{"compound": "cleavage of the AlBrI–I bond in gas-phase AlBrI2", "method": "PBE0-D3(BJ)//ωB97X-D3(BJ)", "remark": "not checked against measurements", "bond cleavage energy at 0 K [eV]": 3.31}
{"compound": "gas-phase dissociation ZnEtF → ZnEt + F", "method": "ωB97M-V//ωB97X-D3(BJ)", "remark": "not checked against measurements", "bond cleavage energy at 0 K [eV]": 5.48}
{"compound": "cleavage of the SiH2F–F bond in gas-phase SiH2F2", "method": "B2GP-PLYP-D3(BJ)//ωB97X-D3(BJ)", "remark": "not checked against measurements", "bond cleavage energy at 0 K [eV]": 6.77}
{"compound": "gas-phase dissociation Ta(O)Me2 → TaMe2 + O", "method": "r²SCAN-D4//ωB97X-D3(BJ)", "remark": "not checked against measurements", "bond cleavage energy at 0 K [eV]": 8.42}
{"compound": "cleavage of the SiCl(AsH3)–Cl bond in gas-phase SiCl2(AsH3)", "method": "r²SCAN-D4//ωB97X-D3(BJ)", "remark": "not checked against measurements", "bond cleavage energy at 0 K [eV]": 4.12}
{"compound": "the gas-phase dissociation AlCl2(SMe) → AlCl(SMe) + Cl", "method": "ωB97M-V//ωB97X-D3(BJ)", "remark": "not checked against measurements", "bond cleavage energy at 0 K [eV]": 5.07}
{"compound": "cleavage of the GeHBr2–Br bond in gas-phase GeHBr3", "method": "r²SCAN-D4//ωB97X-D3(BJ)", "remark": "not checked against measurements", "bond cleavage energy at 0 K [eV]": 3.23}
{"compound": "gas-phase dissociation Mo(NCMe) → Mo + MeCN", "system": "NCMe: acetonitrile", "method": "PBE0-D3(BJ)//ωB97X-D3(BJ)", "remark": "not checked against measurements", "bond cleavage energy at 0 K [eV]": 0.73}
{"compound": "cleavage of the GeF(NH2)2–F bond in gas-phase GeF2(NH2)2", "method": "r²SCAN-D4//ωB97X-D3(BJ)", "remark": "not checked against measurements", "bond cleavage energy at 0 K [eV]": 5.44}
{"compound": "the gas-phase dissociation ScH2(OH) → ScH(OH) + H", "method": "CCSD(T)//ωB97X-D3(BJ)", "remark": "not checked against measurements", "bond cleavage energy at 0 K [eV]": 3.18}
{"compound": "the gas-phase dissociation RuI → Ru + I", "method": "CCSD(T)//ωB97X-D3(BJ)", "remark": "not checked against measurements; includes a large, rough spin-orbit shift; an atom's spin-orbit lowering may be too small", "bond cleavage energy at 0 K [eV]": 2.56}
{"compound": "gas-phase dissociation nPrCHO → CH3CH2CHCHO + H", "system": "parent molecule: butanal", "method": "B2GP-PLYP-D3(BJ)//ωB97X-D3(BJ)", "remark": "not checked against measurements", "bond cleavage energy at 0 K [eV]": 3.76}
{"compound": "the gas-phase dissociation PhNHMe → C7H8N (SMILES C[N]c1ccccc1) + H", "system": "parent molecule: N-methylaniline", "method": "CCSD(T)//ωB97X-D3(BJ)", "remark": "not checked against measurements", "bond cleavage energy at 0 K [eV]": 3.77}
{"compound": "the gas-phase dissociation BMe2(AsH3) → BMe2 + AsH3", "method": "PBE0-D3(BJ)//ωB97X-D3(BJ)", "remark": "not checked against measurements; the neutral has a lower form", "bond cleavage energy at 0 K [eV]": 0.62}
{"compound": "cleavage of the RuO2I–I bond in gas-phase RuO2I2", "method": "ωB97M-V//ωB97X-D3(BJ)", "remark": "not checked against measurements", "bond cleavage energy at 0 K [eV]": 1.41}
{"compound": "gas-phase dissociation Hf(MeCp)(NMe2) → Hf(MeCp) + NMe2", "method": "ωB97M-V//ωB97X-D3(BJ)", "remark": "not checked against measurements; a ground state's spin is unsure; spin-contaminated", "bond cleavage energy at 0 K [eV]": 3.86}
{"compound": "gas-phase dissociation GaCl(OEt) → Ga(OEt) + Cl", "method": "ωB97M-V//ωB97X-D3(BJ)", "remark": "not checked against measurements", "bond cleavage energy at 0 K [eV]": 2.10}
{"compound": "gas-phase dissociation GaMe(PH3) → Ga(PH3) + CH3", "method": "r²SCAN-D4//ωB97X-D3(BJ)", "remark": "not checked against measurements", "bond cleavage energy at 0 K [eV]": 2.26}
{"compound": "cleavage of the CoCl–O bond in gas-phase CoOCl", "method": "CCSD(T)//ωB97X-D3(BJ)", "remark": "not checked against measurements; some of this molecule's thresholds have a large triples correction; spin-contaminated", "bond cleavage energy at 0 K [eV]": 4.57}
{"compound": "cleavage of the SnH2(NCO)–H bond in gas-phase SnH3(NCO)", "method": "r²SCAN-D4//ωB97X-D3(BJ)", "remark": "not checked against measurements", "bond cleavage energy at 0 K [eV]": 3.02}
{"compound": "gas-phase dissociation Hf(MeCp)(NMe2)3 → Hf(MeCp)(NMe2)2 + NMe2", "method": "r²SCAN-D4//ωB97X-D3(BJ)", "remark": "not checked against measurements", "bond cleavage energy at 0 K [eV]": 3.65}
{"compound": "the gas-phase dissociation WOCl4 → WOCl3 + Cl", "method": "B2GP-PLYP-D3(BJ)//ωB97X-D3(BJ)", "remark": "not checked against measurements", "bond cleavage energy at 0 K [eV]": 3.03}
{"compound": "BH(NH2)2 → BH(NH2) + NH2 (gas phase)", "method": "r²SCAN-D4//ωB97X-D3(BJ)", "remark": "not checked against measurements", "bond cleavage energy at 0 K [eV]": 5.21}
{"compound": "TaCl5(NH3) → TaCl5 + NH3 (gas phase)", "method": "B2GP-PLYP-D3(BJ)//ωB97X-D3(BJ)", "remark": "not checked against measurements", "bond cleavage energy at 0 K [eV]": 1.23}